Simulation summary

When CaLiAs (space group I4/mmm, no. 139) is calculated with r²SCAN+SOC, the D(E) averaged from about 0.2 eV below to about 0.2 eV above E_F is 0.084 states/eV per atom.
When FeNi4 (space group Immm) (+1.5% biaxial strain in the (100) plane) is calculated with AM05, the D(E) averaged from about 0.2 eV below to about 0.2 eV above E_F is 1.243 states/eV per atom, the spin polarisation in the vicinity of the Fermi level is -73.34 % and the largest atomic spin magnetic moment is 2.711 Bohr magnetons.
When HfScInAl (space group I4/mmm, no. 139) is calculated with vdW-DF3-opt2, the D(E) averaged from about 0.2 eV below to about 0.2 eV above E_F is 0.950 states/eV per atom.
When NbPtCu4 (space group F-43m) is calculated with HSE, the D(E) averaged from about 0.2 eV below to about 0.2 eV above E_F is 0.423 states/eV per atom.
When Pd₇Hg (space group Fm3̄m, no. 225) is calculated with mBEEF, the D(E) averaged from about 0.2 eV below to about 0.2 eV above E_F is 1.442 states/eV per atom.
We ran GGA-PBEsol on Ta₂WVC₄ (space group Pmm2, no. 25) and found that its D(E) averaged from about 0.2 eV below to about 0.2 eV above E_F is 0.774 states/eV per atom, its polycrystalline shear modulus in the Voigt-Reuss-Hill approximation is 167.2 GPa, its polycrystalline Young's modulus (Hill) is 428.0 GPa, its Poisson's ratio from the Hill-averaged bulk and shear moduli is 0.280, its longitudinal acoustic velocity (polycrystalline average) is 6.559 km/s and its polycrystalline transverse sound velocity is 3.624 km/s.
We ran optB88-vdW on BaRh2As (space group R-3m) and found that its D(E) averaged from about 0.2 eV below to about 0.2 eV above E_F is 0.428 states/eV per atom and its mean magnitude of the group velocity on the Fermi surface is 4.239 10⁵ m/s.
When CuIr₃ (space group Cmmm, no. 65) (+2.4% uniaxial deformation along [100]) is calculated with HSE, the D(E) averaged from about 0.2 eV below to about 0.2 eV above E_F is 1.033 states/eV per atom, the mean magnitude of the group velocity on the Fermi surface is 4.168 10⁵ m/s, the ΔE vs. the undeformed cell is 7.607 meV/atom and the axial stress under uniaxial loading (tensile positive) is 7.129 GPa.
When Nb₂Mo₄RuPt (space group Pmmm, no. 47) is calculated with HSE, the D(E) averaged from about 0.2 eV below to about 0.2 eV above E_F is 0.847 states/eV per atom.
When BaCu₄As₂ (space group R3̄m, no. 166) is calculated with r²SCAN+rVV10, the D(E) averaged from about 0.2 eV below to about 0.2 eV above E_F is 0.234 states/eV per atom.
When NbIrCo₂ (space group P4/mmm, no. 123) (biaxially strained by +0.8% in the (110) plane) is calculated with HSE, the D(E) averaged from about 0.2 eV below to about 0.2 eV above E_F is 0.314 states/eV per atom, the mean magnitude of the group velocity on the Fermi surface is 5.293 10⁵ m/s, the ΔE vs. the undeformed cell is 2.970 meV/atom and the direction-averaged in-plane stress σ_ip (positive for tension) is 4.717 GPa.
When TiNb2Ru2N5 (space group P3m1) is calculated with r²SCAN+SOC, the D(E) averaged from about 0.2 eV below to about 0.2 eV above E_F is 0.592 states/eV per atom.